formula  space group  system  method  mean distance from Pd to its 8 nearest neighbours [Å]
intermetallic PdAuCu<sub>2</sub>Sn<sub>4</sub>  Pmm2  2 + 2 superlattice  GGA-PBE  2.771